Calculated properties

DFT-PBEsol run on ordered PdGe₀.₅Si₀.₅ (Pmn2₁), (100) surface, 7.0 Å film finished: ⟨dNN⟩ = 2.406 Å, distance between the top and bottom atomic planes of the slab = 5.121 Å, minimum distance between any two atoms = 2.342 Å
DFT-PBEsol run on Zn₄ScNaN₄ (P2/m), (100) surface, 11.5 Å film finished: ⟨dNN⟩ = 2.043 Å, distance between the top and bottom atomic planes of the slab = 10.10 Å, minimum distance between any two atoms = 1.940 Å
DFT-PBE run on rock-salt titanium(III) nitride, (110) surface, 9.0 Å film finished: ⟨dNN⟩ = 2.053 Å, distance between the top and bottom atomic planes of the slab = 7.464 Å, minimum distance between any two atoms = 1.998 Å
DFT-PBEsol run on TaTe₄ (tantalum tetratelluride) (P4/mcc), (110) surface, 13.8 Å film finished: ⟨dNN⟩ = 2.829 Å, distance between the top and bottom atomic planes of the slab = 13.16 Å, minimum distance between any two atoms = 2.765 Å
DFT-PBE run on NaTl (Fd-3m), (001) surface, 17.3 Å film finished: ⟨dNN⟩ = 3.333 Å, distance between the top and bottom atomic planes of the slab = 15.81 Å, minimum distance between any two atoms = 3.307 Å
DFT-PBE run on ordered GaP₀.₂As₀.₈ (R3m), (112̄0) surface, 4.0 Å film finished: ⟨dNN⟩ = 2.395 Å, distance between the top and bottom atomic planes of the slab = 2.574 Å, minimum distance between any two atoms = 2.311 Å
PBE+D3(BJ) run on Sn₃S₅Se (R3), 2D sheet, 2 layers finished: ⟨dNN⟩ = 2.595 Å, thickness d from the bottommost to the topmost atom = 8.989 Å, mean interlayer d-spacing = 5.873 Å
DFT-PBE run on SnGeSb₂Te₅ (Cm), (010) surface, 9.3 Å film finished: ⟨dNN⟩ = 2.887 Å, distance between the top and bottom atomic planes of the slab = 6.972 Å, minimum distance between any two atoms = 2.713 Å
DFT-PBEsol run on CoMnP (Pnma), (010) surface, 3.4 Å film finished: ⟨dNN⟩ = 2.248 Å, distance between the top and bottom atomic planes of the slab = 1.998 Å, minimum distance between any two atoms = 2.200 Å
DFT-PBEsol run on rock-salt RbCl (Fm-3m), (001) surface, 6.5 Å film finished: ⟨dNN⟩ = 3.221 Å, distance between the top and bottom atomic planes of the slab = 3.237 Å, minimum distance between any two atoms = 3.221 Å
DFT-PBEsol run on NiPd (P3̄m1), (101̄0) surface, 6.9 Å film finished: ⟨dNN⟩ = 2.454 Å, distance between the top and bottom atomic planes of the slab = 5.393 Å, minimum distance between any two atoms = 2.361 Å
DFT-PBEsol run on Cd₃Sc, thin (0001)-oriented layer, about 10 Å thick, with Zn for the outermost Cd finished: ⟨dNN⟩ = 2.810 Å, thickness d from the bottommost to the topmost atom = 7.013 Å, nearest-neighbour distance from a substitution site to the rest of the slab = 2.881 Å